Within r2SCAN, Ni5RuZn4 (space group P4/mmm) is found to have an interband ε2 (0.5 eV) of 148, an interband ε2 (0.75 eV) of 57, an interband ε2 (1 eV) of 41, an interband ε2 (1.25 eV) of 32, an interband ε2 (1.5 eV) of 25 and an interband ε2 (2 eV) of 21. Na3MnIn3Cl8 (space group R-3m) was studied in r2SCAN+U+rVV10, where its electron mass (in the ab plane) equals 0.58 m_e and its electron mass (along c) equals 0.78 m_e. C8H15AlN4O8P2 (space group P-1) was studied in r2SCAN+rVV10, where its mean electron effective mass equals 9.60 electron masses. K3IBr2 (space group P-3m1) was studied in r2SCAN+rVV10 shifted to the HSE06 gap, where its refractive index at long wavelengths equals 1.66, its electronic permittivity equals 2.75, its refractive index at 589 nm equals 1.69, its birefringence at long wavelengths equals 0.002, its birefringence at 589 nm equals 0.003 and its Abbe number equals 33.